[PBEsol] 4H hexagonal NdAlO3, stress-free (remark: not checked against measurements; the 4H hexagonal cell's phonons weren't tested): energy relative to perovskite = 475.5 meV per formula unit